Calculated properties

Au<sub>2</sub>Zn<sub>2</sub>Bi (I4/mmm), 197Au Mössbauer spectrum
functional: r²SCAN
ΔE<sub>Q</sub>(Au): -1.89 mm/s
EFG tensor eigenvalue V<sub>zz</sub> for Au: -17.8 ×10²¹ V/m²
asymmetry parameter of the electric field gradient at Au: 0.00